Simulation summary

A neutral vacant iron site in rhombohedral BiFeO₃ in R3c (40-atom host supercell) was studied in r²SCAN, where its net spin moment of the cell equals 2 μB and its largest spin moment on one atom equals 3.766 μB. Within PBEsol, the (110) Al₂MnCu surface in P4/mmm (8.0 Å thin film) is found to have a net magnetic moment of 0.7 μB/atom.